Simulation summary

DD-PBE0 on HSE06 geometries predicts that Sb on Si's site in alpha-quartz SiO2 (space group P3221) (charge 0, spin 1/2, about C1 symmetry, nucleus: O with 1 Si at 1.61 Å and 1 Sb at 1.91 Å, 1.91 Å from the atom with the most spin) has an isotropic hyperfine parameter a for ¹⁷O of -37.9 MHz, an axial component of the ¹⁷O hyperfine tensor, (A∥ − A_iso)/2 of -3.52 MHz, a ¹⁷O quadrupole coupling constant of -6.89 MHz and a ∫(ρ↑ − ρ↓) dV over the atom's Voronoi cell of 0.019 electrons.
DFT-r2SCAN gives an O atom (of a hydroxyl; neighbours Zn at 2.07 Å (which has 4 O), In at 2.17 Å (6 O), In at 2.29 Å (6 O); H at 0.991 Å; 0.99 Å from the defect) at interstitial H (charge -1; as a hydroxyl; nearest metals In at 2.5 Å, In at 2.5 Å, In at 2.8 Å, Zn at 2.8 Å and In at 3.0 Å) in a-InGaZnO4 obtained at a quenching rate of 270 K ps⁻¹ (remark: not checked against measurements; a learned potential made the glass; metals trap two of the electrons, and in HSE06 such forms are almost never as stable as charge +1; without the cell's charged background, about 0.2 eV higher per unit of positive charge; with the core hole its sign may differ) an initial-state contribution to the O 1s binding energy shift from the average over O atoms in the defect-free film of 0.70 eV and an initial-state O 1s core-level shift (CLS) from the same atom's binding energy in the pristine structure of 0.76 eV.